Simulation summary

Crystal	Space group	Functional	Local magnetic moment on Ca [μ_B]	Local magnetic moment on N [μ_B]
orthorhombic Sr2CaN	No. 71	r²SCAN+rVV10	0.06	0.06